DFT results

La2NiP (space group Pnma); r2SCAN meta-GGA; mass per unit volume: 6.464 g/cm3; average distance from each atom to its closest neighbor: 2.601 Å; unit-cell parameter a: 7.740 Å; cell length b: 4.309 Å; c-axis lattice parameter: 11.32 Å; average distance from the P site to its first coordination shell: 2.368 Å
Ni$_2$Pt$_2$CoFe$_3$ (space group Pmmm, #47); PET-OMat-S (machine-learned potential); formation enthalpy: -0.1 eV atom⁻¹
Ta$_2$MgBa$_3$S$_9$ (space group P-3m1, #164); MACE-MPA-0 (machine-learned potential); G$_{Hill}$: 29.73 GPa; Hill-averaged Young's modulus: 75.88 GPa; single-crystal elastic constant C11: 102.1 GPa; single-crystal elastic constant C12: 38.03 GPa; single-crystal elastic constant C13: 34.39 GPa; single-crystal elastic constant C33: 92.04 GPa
IrPd3 (space group Pm-3m); DFT-LDA; atomic volume: 14 A^3/atom
C$_4$H$_{12}$F$_4$O$_2$Te$_2$Pb$_2$ (space group P-1, #2), at 4.5 GPa; HSE06 hybrid DFT; electron band mass: 0.72 mₑ
Li2SrSiTe4 (space group I-42m); r2SCAN meta-GGA; atomic volume: 30 A^3/atom
MgSn2ZnO4 (space group Imm2); r2SCAN+D3(BJ) (remark: doubtful); m$_h$* (harmonic average over directions): 0.845 mₑ
Ag$_3$P$_{11}$ (space group Cm, #8); mTASK; m$_h$* (harmonic average over directions): 0.346 mₑ
HgPbSSe (space group P2/m, #10); PET-OMAD-S (machine-learned potential) (remark: without LO-TO splitting); top zone-centre optical mode: 223 cm^-1
C13H6F4O4Te (space group P212121); rVV10; calculated energy band gap: 2.2 eV
VSc$_3$N$_4$ (space group P2/c, #13); HSE06 hybrid DFT; maximum atom-resolved spin moment: 1.675 μB
Cu$_3$S$_2$Se (space group R3m, #160); PET-OMat-S (machine-learned potential); lowest optical-branch frequency at the BZ center (negative for an imaginary mode): 49.28 cm^-1
C$_{10}$H$_{10}$Au$_2$Cl$_2$N$_2$S$_2$ (space group P-1, #2); DFT-LDA (remark: doubtful); electron band mass: 4.63 mₑ
Li$_2$MgSiS$_4$ (space group I-42m, #121); MACE-MPA-0 (machine-learned potential); lowest optical-branch frequency at the BZ center (negative for an imaginary mode): 122.1 cm^-1
AuTa$_4$ (space group Fmmm, #69), +1.6% equibiaxial strain in (001), other strain components zero; optB88-vdW; DOS near E$_F$ (about ±0.2 eV): 0.973 states/eV per atom
In$_2$B$_3$P$_2$Sb$_3$ (space group R3m, #160); PET-MAD-S 1.6 (machine-learned potential) (remark: without LO-TO splitting); top zone-centre optical mode: 719 cm^-1